Simulation summary

With DFT (PBE), we obtain for a nanosheet of RhAsI (#156) (1 layer) a density of states within about 0.2 eV of the Fermi energy of 0.696 states/eV per atom.
With HSE06 hybrid DFT, we obtain for a neutral O vacancy (site 3 of 6) in Ba3HfTi2O9 (Pmm2) (30-atom cell) (remark: doubtful: the moment doesn't fit the electron count, so bands are partly filled on this k-mesh) a calculated widest DOS gap near the Fermi level E_F of 2.075 eV, a calculated occupied-unoccupied gap of 0.000 eV, a M_tot per cell of 1.5 Bohr magnetons and a max. atomic spin moment m_s of 0.141 Bohr magnetons.
With GLLB-SC, we obtain for Hg2Zr2P3Cl3 (C2/m) a calculated E_gap of 0.4 eV.
Calculations on Pb substituting for In in InGaMgO4 (R3m) (1 in 4) with r2SCAN meta-GGA (remark: doubtful) yield a M_tot per cell of 0.125 Bohr magnetons and a max. atomic spin moment m_s of 0.021 Bohr magnetons.
Calculations on the (11-20) SrCaBr4 surface (#166) (5.2 Å film) with PET-MAD-S 1.6 (machine-learned potential) yield a γ_surf of 0.2 J m-2.
Calculations on a (010) slab of TiAl2 (about 12 Å thick, with Co for the outermost Al) with DFT (PBE) yield an average nearest-neighbor distance of 2.638 angstrom, a geometric thickness (center to center of the outermost atoms) of 10.03 angstrom and a nearest-neighbor distance between a substituted site and the rest of the film of 2.500 angstrom.
Calculations on a neutral Se-on-S antisite defect in TaMoSSe3 (#156) (24-atom cell, from the pure elements) with PBE+D3(BJ) yield an E_f of 0.6 eV.
Calculations on N at the O position (next to 1 Mg and 3 Zn) in MgZnO2 (#156) (8.33% N) with DFT (PBE) yield a M_tot per cell of 1 Bohr magnetons and a max. atomic spin moment m_s of 0.475 Bohr magnetons.
With DFT (PBEsol), we obtain for the (11-20) TaSiC2 surface (#156) (6.4 Å film) an average nearest-neighbor distance of 1.890 angstrom, a geometric slab thickness excluding atomic radii of 4.937 angstrom and a closest atom–atom distance of 1.803 angstrom.
With r2SCAN meta-GGA, we obtain for In2Ga2P3As (#8) an atomic volume of 23 Å3/atom.
Calculations on a neutral Li-on-Ag antisite defect in Li3Ag (#225) (32-atom cell, Ag-rich) with DFT-LDA yield an E_f of 0.9 eV.
With PBE+D3(BJ), we obtain for a nanosheet of PtAsBr (#156) (4 layers) an average nearest-neighbor distance of 2.553 angstrom, a geometric thickness (center to center of the outermost atoms) of 20.73 angstrom and an average interlayer spacing of 5.890 angstrom.
With r2SCAN meta-GGA, we obtain for Li2MnCoAs2 (#115) a calculated E_gap of 0.0 eV.
Calculations on Bi at the Cu position in CuCo2S4 (#141) (1 in 4) with DFT (PBE) (remark: doubtful: it includes the strain energy of another functional's geometry) yield a substitution energy of 1.6 eV.
With DFT (PBEsol), we obtain for a neutral Cd vacancy (site 4 of 4) in Cd4Hg2STe5 (P3m1) (36-atom cell) a M_tot per cell of 0.002 Bohr magnetons and a max. atomic spin moment m_s of 0.000 Bohr magnetons.
Calculations on a nanosheet of SnGeSe4 (#12) (1 layer) with PBE+D3(BJ) yield an ionization energy of 5.7 eV.